Computed values

Calculations on neutral interstitial tin (Sn(i)) in Pb2SnS2Se in #1 (calculated in a cell of 36 atoms) with hybrid DFT (HSE06) yield a theoretical largest gap near EF of 0.620 eV and a theoretical occupied-unoccupied gap of 0.620 eV. With DFT (PBEsol), we obtain for a (11-20)-oriented surface of SrCoAsO6 in #149 (4.9 Å thick layer) a surface energy γ of 0.65 J/m². With DFT (r2SCAN), we obtain for the (110) surface of Sc3MnNi2 in P4/mmm (4.4 Å film) a net spin moment of 0.50 Bohr magnetons per atom. Calculations on a slab cut parallel to the (110) plane of Fe5O8 (~10 Å thick, outermost O replaced by Se) with hybrid DFT (HSE06) yield a net spin moment of 1.23 Bohr magnetons per atom. With DFT (PBEsol), we obtain for K4Ca4As3P in #107 (remark: doubtful) a directionally averaged hole effective mass (harmonic mean) of 1.198 m₀. With DFT (r2SCAN), we obtain for TaPt8 in #139 a volume of 15.4 Å3/atom. Calculations on the (010) surface of Tl5F3Br2 in C2/m (6.4 Å film) with HSE03+SOC yield a theoretical energy gap of 2.75 eV. Calculations on a neutral vacancy on the silicon sublattice (V(Si)) (site 1 of 2) in TaSi3C4 in #38 (32-atom simulation cell, with respect to the elemental phases) with DFT (r2SCAN) yield a defect formation energy of 2.39 eV. Calculations on a two-dimensional (2D) nanosheet of VTeI in #11 (1L) with rSCAN yield an electron affinity χ of 4.56 eV. Calculations on a neutral Hf vacancy (site 1 of 3) in Hf5TiC2N4 in P-3m1 (36-atom cell) with DFT (r2SCAN) yield an average nearest-neighbor outward relaxation at the defect site of 0.116 Å and a displacement d_max of the most displaced host atom of 0.143 Å. Calculations on antimony on the selenium site (Sb(Se)) in chalcopyrite AgAlSe2 (1 of 16 replaced) with hybrid DFT (HSE06) yield a substitution energy of 2.37 eV. Calculations on germanium on the gallium site (Ge(Ga)) in GaAl2BAs4 in #160 (1 of 4 replaced) with r2SCAN+D3(BJ) (remark: doubtful: it includes the strain energy of another functional's geometry) yield a substitution energy of 1.58 eV. Calculations on a (10-10)-oriented surface of h-ScRuSi (17.8 Å thick layer) with DFT (PBEsol) yield an E_vac − EF of 3.98 eV. With DFT (LDA), we obtain for a (11-20)-oriented surface of CoNiCu2 in #187 (7.4 Å thick layer) a net spin moment of 0.50 Bohr magnetons per atom. Calculations on a neutral V vacancy in V2Ni13 in P-1 (30-atom cell) with vdW-DF2 yield a density of electronic states g(E) within roughly 0.4 eV on either side of the Fermi level of 1.512 states/eV per atom, a spin polarization near the Fermi level of -7.43 %, a total magnetic moment per cell of 2.165 μ_B and a largest local magnetic moment (spin contribution) of 0.208 μ_B. Calculations on the (11-20) surface of Sc3C in R-3m (6.5 Å film) with hybrid DFT (HSE06) yield an E_vac − EF of 2.93 eV. Calculations on Y3InO in #221 with DFT (PBEsol) yield a density of electronic states g(E) within roughly 0.4 eV on either side of the Fermi level of 0.583 states/eV per atom. Calculations on MnB2GeO6 in R-3 with PBEsol+U yield a largest local magnetic moment (spin contribution) of 4.660 μ_B. Calculations on the (001) surface of LaAs2 in P21/c (10.2 Å film) with DFT (LDA) yield a theoretical direct gap Eg,dir of 0.292 eV. Calculations on CoC4N2H8O4 in #12 with SOGGA (remark: doubtful: it includes the strain energy of another functional's geometry) yield an enthalpy of formation of -0.57 eV atom⁻¹. With DFT (PBEsol), we obtain for a neutral cobalt-on-zirconium antisite defect (Co(Zr)) in ZrCo2Zn in #225 (calculated in a cell of 32 atoms) (remark: doubtful: two programs disagree under PBEsol) a total magnetic moment per cell of 3.529 μ_B. With HSE12, we obtain for the (110) surface of ScCuSnS3 in Cmc21 (10.8 Å film) a theoretical direct gap Eg,dir of 2.680 eV. With DFT (PBEsol), we obtain for SrAgIn2Sn in #107 a density of electronic states g(E) within roughly 0.2 eV on either side of the Fermi level of 0.230 states/eV per atom. With DFT (PBEsol), we obtain for antimony on the selenium site (Sb(Se)) (site 2 of 3) in ZnIn2SSe3 in #1 (1 of 15 replaced) (remark: doubtful: the moment doesn't fit the electron count, so bands are partly filled on this k-mesh) a total magnetic moment per cell of 0.854 μ_B and a largest local magnetic moment (spin contribution) of 0.235 μ_B. With SevenNet-l3i5+D3(BJ) (machine-learned potential), we obtain for a neutral Al vacancy (site 3 of 3) in Al3PAs2 in C2 (48-atom cell, from the pure elements) a defect formation energy of 2.44 eV. With hybrid DFT (HSE06), we obtain for a (010)-oriented surface of Pt2B in #58 (11.2 Å thick layer) (remark: doubtful) a density of electronic states g(E) within roughly 0.2 eV on either side of the Fermi level of 0.306 states/eV per atom. Calculations on Au6Ag2In in #12 with HISS yield a theoretical energy gap of 0.00 eV. Calculations on a neutral silver-on-silicon antisite defect (Ag(Si)) in SrAgSi in #194 (24-atom simulation cell, with respect to the elemental phases) with PET-OMat-S (machine-learned potential) yield a defect formation energy of 0.18 eV. With rVV10, we obtain for a neutral tellurium-on-selenium antisite defect (Te(Se)) in Bi3Te2Se in #164 (36-atom simulation cell, with respect to the elemental phases) a defect formation energy of 0.43 eV. With DFT (PBEsol), we obtain for a (0001)-oriented surface of ScPd2In2 in #164 (10.9 Å thick layer) a density of electronic states g(E) within roughly 0.2 eV on either side of the Fermi level of 0.337 states/eV per atom. With DFT (PBEsol), we obtain for La4Ir4ZnPd3 in #10 a bulk modulus B0 of 149 GPa. Calculations on a neutral vacancy on the gallium sublattice (V(Ga)) (site 3 of 5) in Y3TiGa12 in #123 (calculated in a cell of 32 atoms) with HISS yield a density of electronic states g(E) within roughly 0.4 eV on either side of the Fermi level of 0.328 states/eV per atom.